We ran r2SCAN-L on YZnFeO₆ [P312] (remark: doubtful: it includes the strain energy of another functional's geometry) and found that its mixing energy relative to YZn₂O₆ and YFe₂O₆ in the P3̄1m structure is -63.06 meV atom⁻¹.